Calculated properties

Pr3Mn2Sb3O14 in R-3m; r2SCAN+U; mean Bader basin volume (Pr): 16.8 Å³; mean Bader basin volume (Mn): 10.8 Å³; mean Bader basin volume (Sb): 9.0 Å³; mean Bader basin volume (O): 13.7 Å³
BaPtS2 in Cmcm; r2SCAN+rVV10; mean Bader basin volume (Ba): 26.8 Å³; mean Bader basin volume (Pt): 23.2 Å³; mean Bader basin volume (S): 25.9 Å³
CaIn2Sn2 in Cmcm; DFT (r2SCAN); mean Bader basin volume (Ca): 14.7 Å³; mean Bader basin volume (In): 26.9 Å³; mean Bader basin volume (Sn): 32.0 Å³
Ca3Ni2Cu2As4 in P-3m1; DFT (r2SCAN); mean Bader basin volume (Ca): 13.6 Å³; mean Bader basin volume (Ni): 15.0 Å³; mean Bader basin volume (Cu): 16.8 Å³; mean Bader basin volume (As): 26.2 Å³
Li3Ni4Ge4 in I-43m; DFT (r2SCAN); mean Bader basin volume (Li): 4.1 Å³; mean Bader basin volume (Ni): 16.0 Å³; mean Bader basin volume (Ge): 24.4 Å³
PuAuAs2 in P4/nmm; DFT (r2SCAN); mean Bader basin volume (Pu): 19.7 Å³; mean Bader basin volume (Au): 19.4 Å³; mean Bader basin volume (As): 21.6 Å³
C12H15NO5 in P2_1; r2SCAN+rVV10; mean Bader basin volume (C): 8.0 Å³; mean Bader basin volume (H): 5.8 Å³; mean Bader basin volume (O): 15.5 Å³; mean Bader basin volume (N): 10.8 Å³
AuAlBr5 in C2/c; r2SCAN+rVV10; mean Bader basin volume (Au): 24.2 Å³; mean Bader basin volume (Al): 5.5 Å³; mean Bader basin volume (Br): 37.5 Å³
Cu2ZrGa in Fm-3m; DFT (r2SCAN); mean Bader basin volume (Cu): 14.8 Å³; mean Bader basin volume (Zr): 13.6 Å³; mean Bader basin volume (Ga): 15.8 Å³
C20H18 in C2; r2SCAN+rVV10; mean Bader basin volume (C): 10.4 Å³; mean Bader basin volume (H): 6.7 Å³
RbAcS2 in R-3m; r2SCAN+rVV10; mean Bader basin volume (Rb): 29.1 Å³; mean Bader basin volume (Ac): 25.4 Å³; mean Bader basin volume (S): 37.7 Å³
La2Cu5Ga3 in Ibam; DFT (r2SCAN); mean Bader basin volume (La): 21.9 Å³; mean Bader basin volume (Cu): 16.5 Å³; mean Bader basin volume (Ga): 18.0 Å³
SrInSnBi in Pmmm; r2SCAN+rVV10; mean Bader basin volume (Sr): 19.3 Å³; mean Bader basin volume (In): 29.0 Å³; mean Bader basin volume (Sn): 32.7 Å³; mean Bader basin volume (Bi): 36.2 Å³
Sc8CO3S3 in R-3m; DFT (r2SCAN); mean Bader basin volume (Sc): 11.7 Å³; mean Bader basin volume (C): 17.2 Å³; mean Bader basin volume (O): 13.2 Å³; mean Bader basin volume (S): 23.4 Å³
Hf4MoC3N2 in R-3m; DFT (r2SCAN); mean Bader basin volume (Hf): 10.8 Å³; mean Bader basin volume (Mo): 11.7 Å³; mean Bader basin volume (C): 12.2 Å³; mean Bader basin volume (N): 12.6 Å³
KP in P2_12_12_1; r2SCAN+rVV10; mean Bader basin volume (K): 22.2 Å³; mean Bader basin volume (P): 32.2 Å³
Pt2IrS6 in C2/m; r2SCAN+rVV10; mean Bader basin volume (Pt): 15.7 Å³; mean Bader basin volume (Ir): 15.4 Å³; mean Bader basin volume (S): 20.9 Å³
YFe in Cmcm; DFT (r2SCAN); mean Bader basin volume (Y): 18.3 Å³; mean Bader basin volume (Fe): 25.8 Å³
Y6AuP2Se3 in C2/m; DFT (r2SCAN); mean Bader basin volume (Y): 15.6 Å³; mean Bader basin volume (Au): 35.4 Å³; mean Bader basin volume (P): 31.0 Å³; mean Bader basin volume (Se): 32.3 Å³
ScZr2Ag6 in R-3m; DFT (r2SCAN); mean Bader basin volume (Sc): 12.2 Å³; mean Bader basin volume (Zr): 16.5 Å³; mean Bader basin volume (Ag): 20.6 Å³
Ba2Ag4SbAs3 in P-4m2; DFT (r2SCAN); mean Bader basin volume (Ba): 26.6 Å³; mean Bader basin volume (Ag): 21.1 Å³; mean Bader basin volume (Sb): 28.2 Å³; mean Bader basin volume (As): 25.9 Å³
Pb2BiVO6 in P2_1/c; r2SCAN+rVV10; mean Bader basin volume (Pb): 22.1 Å³; mean Bader basin volume (Bi): 19.2 Å³; mean Bader basin volume (V): 7.5 Å³; mean Bader basin volume (O): 14.9 Å³
Mg6GaAl in Amm2; DFT (r2SCAN); mean Bader basin volume (Mg): 10.0 Å³; mean Bader basin volume (Ga): 39.9 Å³; mean Bader basin volume (Al): 44.5 Å³
CaZr4N5 in Immm; DFT (r2SCAN); mean Bader basin volume (Ca): 10.5 Å³; mean Bader basin volume (Zr): 11.6 Å³; mean Bader basin volume (N): 13.4 Å³